Simulation summary

orthorhombic TaMoTe₄ (Pmn2₁, orthorhombic), 2D sheet, 1L; r²SCAN+D3(BJ) (remark: doubtful); work function 4.98 eV
(11-20) rhombohedral YPt₂Al surface (R-3m, rhombohedral), film 6.5 angstroms in thickness; r²SCAN+D3(BJ)+SOC; work function 4.08 eV
(100) tetragonal PrTeCl surface (P4/nmm, tetragonal), film 4.4 angstroms in thickness; PBEsol+SOC; work function 5.04 eV
Y₂GeSb, (001) thin film, thickness t ≈ 8 Å (ordered-cell indices), Sc substitution at the outermost Y sites; PBEsol; work function 3.74 eV
(100) orthorhombic NbRh surface (Pmma, orthorhombic), film 6.8 angstroms in thickness; LDA; work function 4.88 eV
(100) tetragonal Sc₂AlSi₂ surface (P4/mbm, tetragonal), film 13.1 angstroms in thickness; PBEsol; work function 3.59 eV
(110) orthorhombic Pt₃Ni surface (Pmmm, orthorhombic), film 6.6 angstroms in thickness; HSE06; work function 5.17 eV
(100) orthorhombic NbRhNi surface (Amm2, orthorhombic), film 13.5 angstroms in thickness; r²SCAN+rVV10; work function 4.58 eV
(100) tetragonal Ag₈Ge surface (I4/mmm, tetragonal), film 17.2 angstroms in thickness; r2SCAN; work function 4.06 eV
FeCo2Pt5Ni2 (P2/m), (110) surface, 6.9 Å film; r2SCAN; work function 4.87 eV
BaCuSn (C2/m), (010) surface, 8.7 Å film; PBEsol; work function 3.28 eV
(11-20) rhombohedral SrTiSb₂ surface (R-3m, rhombohedral), film 6.2 angstroms in thickness; HSE06 (remark: doubtful: this k-mesh is coarse for a metal); work function 3.55 eV
(010) monoclinic HfNbNiSi₂ surface (C2/m, monoclinic), film 7.6 angstroms in thickness; r²SCAN+rVV10; work function 4.42 eV
(110) monoclinic Cr₅Mn surface (C2/m, monoclinic), film 10.6 angstroms in thickness; HSE06; work function 3.89 eV
(0001) rhombohedral MnCo₃ surface (R-3m, rhombohedral), film 3.9 angstroms in thickness; HSE06 (remark: doubtful); work function 4.30 eV
La5NS4 (I4/mmm), (110) surface, 8.6 Å film; PBEsol; work function 2.24 eV
(010) monoclinic YSc₅S₆ surface (C2/m, monoclinic), film 11.0 angstroms in thickness; PBEsol; work function 3.10 eV
(10-10) hexagonal SrPdIn surface (P-62m, hexagonal), film 19.6 angstroms in thickness; PBEsol; work function 2.61 eV
Ge₃C, (11-20) thin film, t_film ≈ 7 Å, surface ∥ parent {110}_cubic; r2SCAN; work function 4.60 eV
Ni3AuInBi (P3m1), (11-20) surface, 6.6 Å film; HSE06; work function 4.50 eV
(010) monoclinic La₂PdIn₂ surface (C2/m, monoclinic), film 8.0 angstroms in thickness; r²SCAN+SOC; work function 2.94 eV
(111) cubic Zr₂Ir₆B surface (Fm-3m, cubic), film 13.9 angstroms in thickness; r²SCAN+SOC; work function 5.25 eV
(101) tetragonal Sc₄TiIr₅ surface (P4/mmm, tetragonal), film 12.2 angstroms in thickness; PBEsol; work function 3.67 eV
ZrNi3Zn2 (P-3m1), (10-10) surface, 10.8 Å film; r²SCAN+rVV10; work function 4.17 eV